[PBEsol on r2SCAN geometries] TiN(111)/orthorhombic Hf0.5Zr0.5O2/TiN(111) stack with 5.6 additional O atoms per nm², Ti vacancy (in the electrode's outer plane that the polarization points towards; nearest its centre are N at 2.1 Å, N at 2.1 Å and N at 2.1 Å) in a stack (remark: atoms' shifts narrowly missed their lab check; one small model of the interface; the oxide has a head-to-head domain wall): initial-state N 1s binding-energy shift caused by the defect (mean over 3 atoms 2.1 Å from the defect's centre) = -0.56 eV, initial-state O 1s binding-energy shift caused by the defect (mean over 2 atoms 2.3 Å from the defect's centre) = -0.53 eV, initial-state O 1s binding-energy shift caused by the defect (one atom 2.4 Å from the defect's centre) = -0.59 eV, initial-state Ti 2p binding-energy shift caused by the defect (mean over 3 atoms 2.8 Å from the defect's centre) = 0.02 eV, initial-state Ti 2p binding-energy shift caused by the defect (one atom 2.9 Å from the defect's centre) = 0.13 eV, initial-state Ti 2p binding-energy shift caused by the defect (mean over 4 atoms 3.0 Å from the defect's centre, the lower in value of 2 sorts there) = 0.09 eV
[PBEsol on r2SCAN geometries] amorphous HfO2 between TiN(001) electrodes with 5.2 more O per nm², interstitial C (in the electrode's outer plane; nearest its centre are C at 0.0 Å, N at 1.3 Å and Ti at 2.0 Å) in a stack (remark: atoms' shifts narrowly missed their lab check; one small model of the interface; the stack has a lower, rebuilt form; includes a wider rearrangement of the stack; atoms move off their sites): initial-state N 1s binding-energy shift caused by the defect (one atom 1.3 Å from the defect's centre) = 0.20 eV, initial-state Ti 2p binding-energy shift caused by the defect (one atom 2.0 Å from the defect's centre) = -0.37 eV, initial-state Ti 2p binding-energy shift caused by the defect (one atom 2.2 Å from the defect's centre) = -0.54 eV, initial-state Ti 2p binding-energy shift caused by the defect (one atom 2.3 Å from the defect's centre, the lower in value of 2 sorts there) = -0.23 eV, initial-state Ti 2p binding-energy shift caused by the defect (one atom 2.3 Å from the defect's centre, the higher in value of 2 sorts there) = -0.11 eV, initial-state O 1s binding-energy shift caused by the defect (mean over 2 atoms 3.0 Å from the defect's centre) = 0.05 eV
[PBEsol on HSE06 geometries] nitrided SiO2 layer on (11-20)-oriented 4H-SiC, Si dangling bond (backed by two C and one N) (charge 0; spin moment 1 μB; 0.7 Å into the 4H-SiC from the interface; nearest its centre are Si at 0.0 Å, N at 1.8 Å and C at 1.9 Å) in a stack (remark: atoms' shifts narrowly missed their lab check; one small model of the interface): initial-state N 1s binding-energy shift caused by the defect (one atom 3.3 Å from the defect's centre) = 0.01 eV, initial-state C 1s binding-energy shift caused by the defect (mean over 3 atoms 3.6 Å from the defect's centre) = 0.01 eV, initial-state O 1s binding-energy shift caused by the defect (one atom 3.6 Å from the defect's centre) = -0.02 eV
[PBEsol on HSE06 geometries] SiO2/GaN stack with interfaces on the polar GaN faces, interstitial H (charge +1; 2.5 Å into the GaN from the interface at the N face (000-1) of GaN; nearest its centre are H at 0.0 Å, N at 1.0 Å and Ga at 2.2 Å) in a stack (remark: atoms' shifts narrowly missed their lab check; one small model of the interface): initial-state N 1s binding-energy shift caused by the defect (one atom 1.0 Å from the defect's centre) = 0.59 eV, initial-state Ga 2p binding-energy shift caused by the defect (one atom 2.2 Å from the defect's centre) = 0.94 eV, initial-state Ga 2p binding-energy shift caused by the defect (mean over 2 atoms 2.4 Å from the defect's centre) = 0.36 eV, initial-state Ga 2p binding-energy shift caused by the defect (one atom 2.5 Å from the defect's centre) = 0.40 eV, initial-state N 1s binding-energy shift caused by the defect (one atom 2.6 Å from the defect's centre) = 0.56 eV, initial-state N 1s binding-energy shift caused by the defect (one atom 2.7 Å from the defect's centre) = 0.60 eV
[PBEsol on r2SCAN geometries] HfO2/SiO2 (both amorphous) between (001)-oriented TiN electrodes with O added at an areal density of 1.7 nm⁻², Ti on Hf's site (2.1 Å into the amorphous HfO2 from the electrode's outer plane; nearest its centre are Ti at 0.0 Å, O at 1.9 Å and O at 2.0 Å) in a stack (remark: atoms' shifts narrowly missed their lab check; one small model of the interface; includes a wider rearrangement of the stack): initial-state N 1s binding-energy shift caused by the defect (one atom 3.5 Å from the defect's centre) = -0.11 eV, initial-state Hf 4f binding-energy shift caused by the defect (one atom 3.6 Å from the defect's centre) = -0.16 eV, initial-state N 1s binding-energy shift caused by the defect (one atom 3.6 Å from the defect's centre) = -0.03 eV
[PBEsol on HSE06 geometries] Si(001) with an overlayer of Si4O5N2, N vacancy (charge -1; 3.0 Å into the amorphous Si4O5N2 from the interface; nearest its centre are O at 0.2 Å, Si at 1.7 Å and Si at 1.8 Å) in a stack (remark: atoms' shifts narrowly missed their lab check; one small model of the interface; atoms move off their sites): initial-state N 1s binding-energy shift caused by the defect (one atom 3.0 Å from the defect's centre) = -0.57 eV, initial-state O 1s binding-energy shift caused by the defect (one atom 3.1 Å from the defect's centre) = -0.18 eV, initial-state Si 2p binding-energy shift caused by the defect (one atom 3.1 Å from the defect's centre) = -0.04 eV, initial-state O 1s binding-energy shift caused by the defect (one atom 3.2 Å from the defect's centre) = -0.22 eV, initial-state Si 2p binding-energy shift caused by the defect (one atom 3.2 Å from the defect's centre) = -0.27 eV